[rev-vdW-DF2] loss of one F atom from adsorbed SiH2F2 to the Mo(321) surface, leaving SiH2F* and F* (remark: it probably has a faster way to split; further bonds break past the saddle): F-Si distance in the transition state (breaking bond) = 2.30 Å, magnitude of the transition state's imaginary frequency (rigid slab) = 207 cm-1, net Bader charge on the adsorbate in the transition state = -1.02 e, zero-point correction to the forward barrier = -0.01 eV